Calculated properties

1. Ta in Im-3m, randomly placed In atoms on Ta sites, 12.0 per 100 lattice sites: PBEsol shortest distance from In to the nearest In 2.89 Å, shortest distance from In to the nearest Ta 2.80 Å, shortest distance from Ta to the nearest Ta 2.68 Å